First-principles data

r²SCAN predicts that KBaSrIr in P3m1 has a volume of 48.1 Å³/atom.
HSE (32% exact exchange) gives Se-doped Al36Ga7In5N48 an energy over the unstrained binaries of 59 meV per cation.
Experimentally, LaMg3 (Fm-3m) has a formation enthalpy of -53.6 kJ/mol. r2SCAN+rVV10 predicts that LaMg3 in Fm-3m has a formation energy of -0.15 eV/atom.
r²SCAN gives ZnAl2Rh2O7 in P-1 a magnetic moment of 0.00 μB/atom.